tetragonal Fe2CoPt intermetallic in P4/mmm, #123, (001) face | r2SCAN | γ_surf 2.35 J m⁻²
rhombohedral nickel tin oxide (NiSnO3) in R-3, #148, (10-17) face | r2SCAN+rVV10 | γ_surf 1.40 J m⁻²
LuCuZn2Te3Se in R3m, (11-20) surface | r2SCAN+rVV10 | γ_surf 0.58 J m⁻²
orthorhombic manganese cobalt germanide (MnCoGe) in Pnma, #62, (112) face | r2SCAN | γ_surf 1.62 J m⁻²
hexagonal tin telluride (SnTe) in P6_3mc, #186, (10-13) face | r2SCAN+rVV10 | γ_surf 0.39 J m⁻²
rhombohedral lithium calcium lanthanum telluride (Li12Ca2La2Te3) in R-3m, #166, (10-17) face | r2SCAN | γ_surf 0.46 J m⁻²
MgTi4GeN4 in P63/mmc, (10-16) surface | r2SCAN | γ_surf 2.09 J m⁻²
hexagonal molybdenum rhenium boride (MoReB4) in P-6m2, #187, (20-21) face | r2SCAN | γ_surf 3.42 J m⁻²
CeHf7O16 in P1, (011) surface | r2SCAN | γ_surf 1.32 J m⁻²
orthorhombic thallium gold telluride (TlAuTe) in Pbca, #61, (010) face | r2SCAN (remark: perhaps lowered by a distortion) | γ_surf 0.15 J m⁻²
monoclinic Ga2In2ZnHg3Cs4Te12(11-1) slab in C2/c, #15 | r2SCAN (remark: may be polar) | γ_surf 0.26 J m⁻²
In3SnO6 in R-3, (0001) surface | r2SCAN | γ_surf 0.03 J m⁻²
famatinite Cu3SbS4(102) slab | r2SCAN | γ_surf 0.32 J m⁻²
orthorhombic cadmium indium tin phosphide (CdIn3SnP5) in C222_1, #20, (111) face | r2SCAN+rVV10 (remark: may be polar) | γ_surf 0.93 J m⁻²
Gd2Mn2Ni5Cu3 in Cmcm, (011) surface | r2SCAN | γ_surf 1.81 J m⁻²
ZnGa2TiN4 in I-42m, (102) surface | r2SCAN | γ_surf 1.91 J m⁻²
rhombohedral Nb3Mo4 intermetallic in R-3m, #166, (01-15) face | r2SCAN | γ_surf 3.21 J m⁻²
Ag3GeS4 in I-42m, (211) surface | r2SCAN+rVV10 | γ_surf 0.52 J m⁻²
tetragonal hafnium zirconium nitride (HfZrN2) in I4_1/amd, #141, (001) face | r2SCAN | γ_surf 1.60 J m⁻²
orthorhombic Al6Sb4Te3(100) slab in Imm2, #44 | r2SCAN+rVV10 | γ_surf 0.58 J m⁻²
monoclinic SnGe2O6(310) slab in C2/c, #15 | r2SCAN (remark: perhaps lowered by a distortion) | γ_surf 0.99 J m⁻²
CdTi2O5 in Cmcm, (001) surface | r2SCAN | γ_surf 0.72 J m⁻²
cubic Li3Al intermetallic in Pm-3m, #221, (110) face | r2SCAN | γ_surf 0.52 J m⁻²
Zn4Ga5Al3O16 in R-3m, (11-20) surface | r2SCAN | γ_surf 1.80 J m⁻²
rhombohedral Sc2B2C(10-14) slab in R-3m, #166 | r2SCAN | γ_surf 1.80 J m⁻²
tetragonal LuMgAu2Sn2 intermetallic in P-4m2, #115, (113) face | r2SCAN | γ_surf 1.15 J m⁻²
tetragonal HfZrCu intermetallic in P4/nmm, #129, (001) face | r2SCAN | γ_surf 2.30 J m⁻²
orthorhombic Rb2KAg9Au6 intermetallic in Pnma, #62, (110) face | r2SCAN | γ_surf 0.66 J m⁻²
monoclinic barium zinc fluoride (BaZnF4) in P2_1/c, #14, (10-1) face | r2SCAN | γ_surf 0.41 J m⁻²
Mg2Ir3Si in P63/mmc, (10-13) surface | r2SCAN | γ_surf 1.74 J m⁻²
rhombohedral potassium sodium zinc arsenide (K2Na2ZnAs2) in R-3m, #166, (10-14) face | r2SCAN+rVV10 (remark: perhaps lowered by a distortion) | γ_surf 0.35 J m⁻²
Ag2Mg2CdSe4 in R-3m, (10-14) surface | r2SCAN+rVV10 | γ_surf 0.55 J m⁻²